DFT results

* CH$_{3}$CH$_{2}$CH$_{2}$CH/Pt(111): rev-vdW-DF2 shortest bond from adsorbate C to surface Pt 2.06 Å, longest C-C bond length within the adsorbate 1.54 Å